When SiBr₃CH₃ adsorbed on Si-terminated t-WSi₂(112) is calculated with rev-vdW-DF2 (remark: this method missed its lab check), the adsorption energy, with more negative values meaning stronger binding is -0.52 eV and the formation energy with CH₄(g), SiH₄(g), HBr(g) and H₂(g) as reference species is -2.77 eV.
When an O atom (bonded to 1 Ga and 3 Zn; 2.93 Å from the defect) at an O vacancy holding one H (charge +1; as H on metal; the missing O was bonded to 1 In and 3 Zn; nearest metals Zn at 1.9 Å, Zn at 1.9 Å, Zn at 1.9 Å, In at 2.4 Å and Zn at 3.4 Å) in amorphous In-Ga-Zn oxide (In:Ga:Zn = 1:1:4) is calculated with HSE06 on r2SCAN geometries (remark: such values missed their lab check; a learned potential made the glass), the ¹⁷O quadrupole coupling constant (C_Q) is -2.60 MHz.